## SiH4 adsorbed on Cu(100), with half a layer of Cl in fourfold hollows (c(2×2)), coverage 0.99 per nm², intact
r2SCAN+rVV10 results
closest nonbonded contact between adsorbate Si and surface Cl: 3.57 Å
largest change in Si-H bond length on adsorption: 0.001 Å